Simulation summary

Sc5SiSe4 (space group No. 87) was studied in r2SCAN+rVV10, where its incompressibility equals 87 GPa.

Within r2SCAN+rVV10, the SnBiSe2Br (1 0 1) surface (space group No. 12) is found to have a specific surface energy of 0.27 J/m2.